- ScMoO4 (P-1, triclinic): DFT (r2SCAN) D_calc 4.95 g/cm³, decomposition energy ΔE_d (compound minus competing phases) 51 meV/atom, cohesive energy per atom 6.31 eV atom⁻¹
- Mn2RhTe6 (P-31m, trigonal): r2SCAN+rVV10 D_calc 7.03 g/cm³, decomposition energy ΔE_d (compound minus competing phases) 26 meV/atom, cohesive energy per atom 3.49 eV atom⁻¹, DOS at E_F 0.25 per eV per atom
- PrCuGa2 (Cmmm): DFT (r2SCAN) (remark: 4f moments left out) magnetic moment per atom 0.00 μB/atom
- Ba2BiSbO6 (R-3, rhombohedral): DFT (r2SCAN) D_calc 7.41 g/cm³, decomposition energy ΔE_d (compound minus competing phases) -42 meV/atom, cohesive energy per atom 4.83 eV atom⁻¹
- K2Zn5As4 (Cmcm, orthorhombic): hybrid DFT (HSE06) theoretical VBM–CBM gap 1.13 eV
- HfVIr(113) surface (Cmcm, orthorhombic): DFT (r2SCAN) surface energy per unit area 2.68 J m-2
- In2GeS (I-42d, tetragonal): hybrid DFT (HSE06) theoretical VBM–CBM gap 0.69 eV
- Ra2IrO5 (Pnma, orthorhombic): hybrid DFT (HSE06) theoretical VBM–CBM gap 1.88 eV
- ScZr2Sn (Cmcm), (001) surface: DFT (r2SCAN) work function φ 3.88 eV
- Be8Sn8SbAs12P3 (C2): r2SCANh cell volume per atom 22.0 A^3/atom
- YMo16O44 (R-3, rhombohedral): DFT (r2SCAN) formation energy -2.20 eV atom⁻¹
- dolomite-type BaSn(BO3)2: hybrid DFT (HSE06) cell volume per atom 12.9 A^3/atom
- CsGaS2-mC16 (C2/c), gap: HSE06, wavelength: 589, thickness: 500: r2SCAN with independent particles and HSE06's gap, where absorption reaches 1 per μm absorption onset (α = 1 μm⁻¹) 4.54 eV
- MgCd3Te4 (P-43m), As on Te's site: r2SCAN+rVV10, against HSE06's band edges acceptor ionisation energy (E_A − E_V) 0.41 eV, trap depth of the deepest defect level, relative to the nearest band edge 0.41 eV, defect luminescence band maximum 1.25 eV, classical carrier capture barrier ΔE_b 1.17 eV
- Ti6Ni7Al16 (Fm-3m): DFT (r2SCAN) formation energy -0.60 eV atom⁻¹
- ScNiAl2 (Cmcm, orthorhombic): DFT (r2SCAN) theoretical VBM–CBM gap 0.00 eV
- monazite-type lanthanum orthovanadate: derived from HSE06, and from the study of doping limits (r2SCAN, against HSE06's band edges) energy difference between the n-type and p-type doping limits 3.08 eV
- MgHg4In2Te8 (I-4m2, tetragonal): hybrid DFT (HSE06) theoretical VBM–CBM gap 1.15 eV
- KAgMg2F6 (P4/mmm): hybrid DFT (HSE06) theoretical minimum direct band gap 5.57 eV
- ordered Sn0.75Ge0.25Te (R3m, rhombohedral): G0W0 with spin-orbit coupling theoretical VBM–CBM gap 0.22 eV
- Y3VO6(110) surface (Cmc21, orthorhombic), on: cation: r2SCAN+U E_ads (NH3, metal/metalloid ion site) -1.00 eV
- Co3RuGa4(001) surface (Pmmm, orthorhombic), slab: large: RPBE O adsorption energy (RPBE) 0.218 eV
- SrCoRuO5 (P21/c, monoclinic): r2SCAN+U formation energy -1.63 eV atom⁻¹
- Rb2AgNbS4 (Fddd): DD-RSH-CAM with spin-orbit coupling theoretical VBM–CBM gap 4.31 eV
- Pt9Ag17Al(11-20) surface (R3m, rhombohedral): DFT (r2SCAN) work function φ 4.52 eV
- Sc17B36Sb(11-23) surface (R-3m, rhombohedral): DFT (r2SCAN) (remark: perhaps lowered by a distortion) surface energy per unit area 2.48 J m-2
- ordered Mg0.25Hg0.75Se(100) surface (P-43m, cubic): r2SCAN+rVV10 E_vac − E_VBM 5.83 eV
- delafossite silver indium oxide: HSE06+D3 formation energy -1.08 eV atom⁻¹
- Sc2Ti3Ge4(100) surface (Pnma, orthorhombic): DFT (r2SCAN) surface energy per unit area 1.67 J m-2
- kesterite-type copper cadmium tin selenide: r2SCAN+rVV10 formation energy -0.43 eV atom⁻¹
- NaTbSe4 (P4/nbm, tetragonal): DFT (r2SCAN) formation energy -1.29 eV atom⁻¹
- Rb2Sn(SeO4)2 (R-3m, rhombohedral): DFT (r2SCAN) magnetic moment per atom 0.00 μB/atom